Simulation summary

When ThRu2SiC (space group Cmcm, no. 63) (nonmagnetic calculation) is calculated with r2SCAN, the energy of formation is -0.68 eV/atom. We ran r2SCAN+U on the manganese gallium tantalum oxide Mn2GaTaO6 (space group R3, no. 146) and found that its bulk modulus is 191 GPa.